Calculated properties

Compound  Symmetry  Case  Functional  Remark  Result
O-deficient orthorhombic Pca2_1 Hf0.5Zr0.5O2 with uncompensated vacancies on 4.69% of the O sites  -  mechanically free, single Hf16Zr16O61 SQS, monodomain, long axis as 1, polarization as 3, sign of P taken from the fluorite reference  hybrid DFT (HSE06)  not checked against measurements  C44 93 GPa; C55 88 GPa; C66 129 GPa
gaseous Co(CO)2(NO)(OH2)  -  -  PBE0-D3(BJ)  -  μ 4.26 D; HOMO level -6.04 eV; theoretical HOMO–LUMO gap 4.07 eV; zero-point correction 126.5 kJ mol⁻¹; absolute entropy at 298 K (standard state) 426 J/(mol K); harmonic frequency of the strongest IR band 2098 1/cm
reaction Mo(PhEt)* → Mo* + PhEt* on Mo(110) precovered with 8.0 O per nm²  -  1.12 nm² cell, PhEt: ethylbenzene  RPBE//rev-vdW-DF2  the layer rearranges into a higher form than its reference, and a lower one may exist; only an estimate, as no saddle converged  reverse activation barrier from the separately adsorbed products 0.36 eV
MoO2Cl2 on fluorinated anatase TiO2(101), 5.2 terminal + 5.2 bridging F per nm²  -  coverage 0.86 per nm², reacted: MoO2FCl2 (with F from the surface, on F and Ti)  ωB97M-V//r²SCAN+rVV10  not checked against measurements; other products may be lower  reactive chemisorption energy, gas-phase reference (negative = exothermic) -0.41 eV
fcc Rh(100) under a thin melt-quenched TiN layer  -  layer of 43 atoms per nm², mean of 2 samples, 116 Å² surface cell  DFT (r2SCAN)  not checked against measurements; a learned potential made the layer; so thin a layer can crystallize, which makes the result depend on the cell  fraction of reflected electrons with conserved in-plane wavevector 0.44; probability of electron reflection into another band 0.42
bare m-ZrO2(-111) surface  -  ligand transfer O* + SO2Cl2 → O-SO2Cl* + Cl*, which hands Cl to a top Zr atom (originally bonded to 6 O), A = 1.33 nm² per surface cell  RPBE//r²SCAN+rVV10  not checked against measurements  E_ads before reaction (negative = bound) 0.28 eV; energy change from the separated reactants to the product -1.44 eV
elementary step BCl(ads) + H(ads) → HCl(ads) + B(ads) on W(110)  -  -  optB88-vdW//rev-vdW-DF2  not checked against measurements  reaction energy relative to isolated adsorbed species, without coadsorbate interactions 1.81 eV
FeAl  #221  slip by 1/2[1-11] on the (110) plane  RPBE on r²SCAN geometries  not checked against measurements  unstable stacking energy, atoms relaxed only perpendicular to the fault plane 756 mJ/m²; generalized stacking fault energy (GSFE) at the end of the slip path, relaxed only normal to the fault plane 233 mJ/m²
hydroxylated m-HfO2(-111) slab with 2.3 singly coordinated and 2.3 bridge-bonded OH groups per nm² of surface  -  Zr atom (in C6H18N3Zr; bonded to 3 N, and to 2 O of the surface) of the adsorbed product of the step O-H* + Zr(NMe2)4 → O-Zr(NMe2)3* + HNMe2, adsorbate coverage of 0.76 per nm²  r²SCAN ΔSCF on r²SCAN+rVV10 geometries  not checked against measurements; the product may have lower forms; less sure for a transition metal in a compound  core-level Zr 3d5/2 binding-energy shift (relative to Zr bonded to 4 N in gaseous Zr(NMe2)4) 0.53 eV; initial-state part of the Zr 3d5/2 shift (relative to Zr bonded to 4 N in gaseous Zr(NMe2)4) 1.39 eV; final-state (screening) part of the Zr 3d5/2 shift (relative to Zr bonded to 4 N in gaseous Zr(NMe2)4) -0.86 eV
bare Ru(0001)  -  C atom (in C4H11OSi; bonded to 3 H and Si, and to Ru of the surface) of reacted SiMe3(OEt) (split into C4H11OSi (on Ru) and CH3 (on Ru)), coverage 0.99 per nm²  r²SCAN ΔSCF on r²SCAN+rVV10 geometries  not checked against measurements; other products may be lower  core-level C 1s binding-energy shift (relative to C bonded to 3 H and Si in gaseous SiMe3(OEt), after adding the adsorbate-free surface's work function) -1.18 eV; initial-state part of the C 1s shift (relative to C bonded to 3 H and Si in gaseous SiMe3(OEt), after adding the adsorbate-free surface's work function) 1.61 eV; final-state (screening) part of the C 1s shift (relative to C bonded to 3 H and Si in gaseous SiMe3(OEt), after adding the adsorbate-free surface's work function) -2.79 eV
SiF4 adsorbed on Si(100)-(2×1), with one OH and one H on each dimer, and every OH on the same side of the row  -  coverage 0.85 per nm², intact  RPBE-D3//r²SCAN+rVV10  not checked against measurements  adsorption energy (negative if bound) -0.25 eV
SiH3(NMe2) adsorbed on bare β-Si3N4(0001)  -  coverage 0.67 per nm², reacted: split into SiC2H8N (on N and Si) and H (on Si), 1 Si-H bond opened  r²SCAN+rVV10  not checked against measurements; the surface is metastable, as it has a lower form; other products may be lower  reactive chemisorption energy, gas-phase reference (negative = exothermic) -5.63 eV